At the HSE06 level, an O vacancy with extra NH, near the a-HfO₂/a-In₂O₃ interface (1.3 Å deep in a-In₂O₃, measured from interface 1) (remark: one site in one model; a nearby site is lower; a lower state of another sort isn't counted; a lower structure may be missing; its depth differs with its charge; not checked against measurements) shows an Eb (positive if bound) relative to an isolated NH radical at fixed charge +2 of 1.29 eV.

At the HSE06 level, an O vacancy with extra NH, near the a-Al₂O₃/a-InGaZnO₄ interface (0.6 Å deep in a-Al₂O₃, measured from interface 1) (remark: one site in one model; a lower structure may be missing; the passivant doesn't stay bonded at the defect; not checked against measurements) shows an Eb (positive if bound) relative to an isolated NH radical at fixed charge +2 of 0.69 eV, an E_bind(NH) (relative to the isolated radical, Fermi energy at the VBM of amorphous InGaZnO₄, positive if exothermic) of 0.69 eV, an energy gained on binding a free NH radical with the Fermi energy at midgap in amorphous InGaZnO₄ of 0.98 eV and a BE w.r.t. free NH radical (EF at amorphous InGaZnO₄ CB minimum, positive = bound) of 3.60 eV.